According to PBE, ordered CdS0.75Se0.25 (space group P3m1, No. 156) ((0001)-plane biaxial strain: -1.5%, cell clamped out of plane) has a mean electron mass of 0.11 m_e.